DFT results

| compound | symmetry | case | method | remark | substitution energy [eV] |
|---|---|---|---|---|---|
| trigonal Hf2ZrNbS8 | P-3m1 | phosphorus-on-sulfur substitution (site 1 of 4), 1 of 24 replaced | r2SCAN+SOC | doubtful: it includes the strain energy of another functional's geometry | 2.86 |
| NaNiSO4F | C2/c | Ca substituting for Na, 1 in 4 | WC | not the ground state; doubtful: it includes the strain energy of another functional's geometry | -2.27 |
| rhombohedral ordered Ba0.5Sr0.5Cl2 | R-3m | iodine-on-chlorine substitution (10-fold site), 1 of 16 replaced | PBEsol+D3(BJ) | - | 1.21 |
| alpha-As2Te3 | - | cadmium-on-tellurium substitution (site 3 of 3), 1 of 18 replaced | r2SCAN+rVV10 | - | 0.62 |
| In2Ga4P5As | P3m1 | Cd substituting for Ga (site 2 of 4), 1 in 16 | optB88-vdW | doubtful: it includes the strain energy of another functional's geometry | 1.09 |
| orthorhombic V4O3F5 | Imm2 | titanium-on-vanadium substitution (next to 3 F and 3 O), 1 of 12 replaced | SOGGA | doubtful: it includes the strain energy of another functional's geometry | -1.61 |
| rock-salt ScSe | - | sodium-on-scandium substitution, 1 of 16 replaced | DFT-PBEsol | - | 0.29 |
| μ-Ta7Ni6 | - | niobium-on-tantalum substitution (15-fold site), 1 of 28 replaced | DFT (r2SCAN) | - | 0.10 |
| monoclinic CrSeI | P2_1/m | sulfur-on-selenium substitution, 1 of 8 replaced | DFT (LDA) | - | -0.50 |
| Mo2Rh3Co3 | P-6m2 | Cu substituting for Co, 1 in 9 | DFT (r2SCAN) | - | 0.28 |
| trigonal Sn4AsTe7 | P-3m1 | sulfur-on-tellurium substitution (site 4 of 4), 1 of 21 replaced | optB88-vdW | doubtful: it includes the strain energy of another functional's geometry | -0.10 |
| tetragonal Sr2PtPd3Ga4 | P-4m2 | silicon-on-gallium substitution (site 1 of 3), 1 of 16 replaced | r2SCAN+SOC | doubtful: it includes the strain energy of another functional's geometry | 0.13 |
| MgCd2S3 | Immm | P substituting for S (site 2 of 2), 1 in 15 | DFT (r2SCAN) | - | 2.84 |
| Ca6Al2O | C2/m | N substituting for O, 1 in 4 | r2SCAN+D3(BJ) | - | 3.40 |
| tetragonal FrLiHgSe2 | I-4m2 | chlorine-on-selenium substitution, 1 of 10 replaced | PET-MAD-S 1.6 (machine-learned potential) | - | -0.45 |
| tetragonal MnFeIr2Co2Ga2 | P-4m2 | vanadium-on-manganese substitution, 1 of 4 replaced | MACE-MPA-0 (machine-learned potential) | - | -0.30 |
| Mg3Nb6O11 | P-3m1 | Al substituting for Mg (6-fold site), 1 in 6 | DFT (r2SCAN) | - | 0.46 |
| hexagonal AgAlO2 | P6_3/mmc | selenium-on-oxygen substitution, 1 of 16 replaced | hybrid DFT (HSE06) | doubtful: it includes the strain energy of another functional's geometry | 4.99 |
| chalcopyrite CuAlTe2 | - | silver-on-copper substitution, 1 of 8 replaced | DFT (r2SCAN) | - | 0.08 |
| TaSn3S8 | P2/m | Se substituting for S (site 1 of 4), 1 in 16 | r2SCAN+D3(BJ) | - | 0.28 |
| α-Cu3V2O8 | P-1 | W substituting for V, 1 in 4 | r2SCAN+rVV10 | doubtful: it includes the strain energy of another functional's geometry | 0.81 |
| orthorhombic ordered Ga0.75Al0.25N | Fmm2 | indium-on-aluminum substitution, 1 of 4 replaced | PET-MAD-S 1.6 (machine-learned potential) | - | 3.51 |
| trigonal NbGe2 | P3_212 | bismuth-on-germanium substitution, 1 of 18 replaced | hybrid DFT (HSE06) | - | 1.86 |
| monoclinic Ga4Al3N7 | Cm | zinc-on-gallium substitution (site 4 of 4), 1 of 8 replaced | hybrid DFT (HSE06) | doubtful: it includes the strain energy of another functional's geometry | 3.23 |